Simulation summary

Compound	Functional	Result
reaction HF* → F* + H* on Mo/N-terminated β-Mo2N(001)	rev-vdW-DF2	r(F···H) of the scissile bond in the transition structure 1.16 Å; magnitude of the imaginary frequency at the transition state in the rigid-slab approximation 776 cm^-1; net atomic Bader charges summed over the adsorbate in the transition state -0.45 e; ΔE_ZPE‡ for the forward reaction -0.14 eV
elementary step *HF → *F + *H on Ir(111)	rev-vdW-DF2	r(F···H) of the scissile bond in the transition structure 1.31 Å; magnitude of the imaginary frequency at the transition state in the rigid-slab approximation 984 cm^-1; net atomic Bader charges summed over the adsorbate in the transition state -0.29 e; ΔE_ZPE‡ for the forward reaction -0.12 eV
the reaction HF* → F* + H* on Si-terminated CoSi2(111)	rev-vdW-DF2	r(F···H) of the scissile bond in the transition structure 1.13 Å; magnitude of the imaginary frequency at the transition state in the rigid-slab approximation 695 cm^-1; net atomic Bader charges summed over the adsorbate in the transition state -0.33 e; ΔE_ZPE‡ for the forward reaction -0.12 eV
reaction HF* → F* + H* on Si-terminated C54-TiSi₂(111)	rev-vdW-DF2	r(F···H) of the scissile bond in the transition structure 1.25 Å; magnitude of the imaginary frequency at the transition state in the rigid-slab approximation 768 cm^-1; net atomic Bader charges summed over the adsorbate in the transition state -0.59 e; ΔE_ZPE‡ for the forward reaction -0.12 eV
the reaction HF* + O* → OH* + F* on Ru(0001)	rev-vdW-DF2	r(F···H) of the scissile bond in the transition structure 1.18 Å; TS H···O distance (bond formation) 1.22 Å; magnitude of the imaginary frequency at the transition state in the rigid-slab approximation 719 cm^-1; net atomic Bader charges summed over the adsorbate in the transition state -1.04 e; ΔE_ZPE‡ for the forward reaction -0.06 eV
dissociation of adsorbed HF into adsorbed F and H on the Ni-terminated δ-Ni₂Si(100) surface (lattice parameters b < a < c)	rev-vdW-DF2	r(F···H) of the scissile bond in the transition structure 1.46 Å; magnitude of the imaginary frequency at the transition state in the rigid-slab approximation 432 cm^-1; net atomic Bader charges summed over the adsorbate in the transition state -0.50 e; ΔE_ZPE‡ for the forward reaction -0.15 eV
reaction HF* + O* → OH* + F* on Al-terminated θ-CuAl2(001)	rev-vdW-DF2	r(F···H) of the scissile bond in the transition structure 0.99 Å; TS H···O distance (bond formation) 1.56 Å; magnitude of the imaginary frequency at the transition state in the rigid-slab approximation 88 cm^-1; net atomic Bader charges summed over the adsorbate in the transition state -1.75 e; ΔE_ZPE‡ for the forward reaction 0.04 eV